{"formula": "β1-Cu₃Al", "sg": "Fm-3m", "xc": "TM", "DOS within ~0.4 eV of EF [states/eV per atom]": 0.269}
{"formula": "Mg₄ZnSn₃(110) slab", "sg": "P4/mmm", "case": "4.5 Å film", "xc": "HISS", "remark": "doubtful", "DOS within ~0.2 eV of EF [states/eV per atom]": 0.385}
{"formula": "LiNbO3-type lithium tantalate", "case": "phosphorus-on-oxygen substitution (P_O), 1 in 24", "xc": "PBEsol", "substitution energy E_sub [eV]": 7.56}
{"formula": "CoPtCuAl₅", "sg": "P4mm", "xc": "r2SCAN+rVV10", "remark": "doubtful: it includes the strain energy of another functional's geometry", "formation enthalpy [eV per atom]": -0.43}
{"formula": "Mn₂FeGeN", "sg": "I4/mcm", "xc": "PBEsol+DMFT", "quasiparticle mass enhancement factor m*/mb": 2.318}
{"formula": "WMoS₃Se", "case": "neutral vacancy on the selenium sublattice (V_Se) in a sheet, 36-atom cell", "xc": "r2SCAN+SOC", "remark": "doubtful", "IP [eV]": 5.95}
{"formula": "CaPb₂Br₆", "sg": "C2/m", "case": "2D slab, 1 layer", "xc": "sX-LDA", "IP [eV]": 7.69}
{"formula": "lanthanum vanadite(100) slab", "sg": "Pnma", "case": "8.2 Å film", "xc": "PET-OMat-S (machine-learned potential)", "remark": "not the ground state", "specific surface energy [J/m2]": 1.10}
{"formula": "MnRu2As", "sg": "P4/mmm", "case": "neutral Mn-on-Ru antisite, 32-atom cell, from the pure elements", "xc": "PBEsol", "E_form [eV]": 0.09}
{"formula": "SnPtS₂Te₂", "sg": "Imm2", "case": "antimony-on-tellurium substitution (Sb_Te) (next to 2 Pt and 1 Sn), 1 in 8", "xc": "r2SCAN", "DOS within ~0.4 eV of EF [states/eV per atom]": 0.221}
{"formula": "Ca₂IrPd₃Sn₄", "sg": "P-4m2", "xc": "r2SCAN", "lattice parameter a [angstrom]": 4.394, "unit cell dimension c [angstrom]": 11.33}
{"formula": "CaZn₃Al", "sg": "I4mm", "xc": "PBEsol", "DOS within ~0.2 eV of EF [states/eV per atom]": 0.416, "GH [GPa]": 33.80, "polycrystalline Young's modulus (Hill) [GPa]": 87.50, "elastic tensor component C11 [GPa]": 108.8, "elastic tensor component C12 [GPa]": 39.38, "elastic tensor component C13 [GPa]": 59.82}
{"formula": "Rb2NaMnF6", "sg": "I4/mmm", "case": "(100) surface, 5.9 Å film", "xc": "r2SCAN+rVV10", "net spin moment [Bohr magnetons per atom]": 0.40}
{"formula": "InBiO₂", "sg": "R-3m", "case": "lead-on-indium substitution (Pb_In), 1 in 7", "xc": "r2SCAN+rVV10+SOC", "remark": "doubtful", "substitution energy E_sub [eV]": 2.34}
{"formula": "Y3CuAl3", "sg": "P-1", "case": "Ge substituting for Al (next to 2 Al), 1 in 12", "xc": "PET-OMAD-S (machine-learned potential)", "substitution energy E_sub [eV]": -1.40}
{"formula": "BaLu₂O₄", "sg": "I4₁/amd", "case": "phosphorus-on-oxygen substitution (P_O), 1 in 16", "xc": "r2SCAN", "substitution energy E_sub [eV]": 6.05}